DFT results

compound	symmetry	functional	maximum local magnetic moment [μB]	μ0M [T]	FM stabilisation energy against the most favourable competing order [meV per magnetic atom]
NiPd2O5	P-1, triclinic	r2SCAN+U	1.65	0.00	-6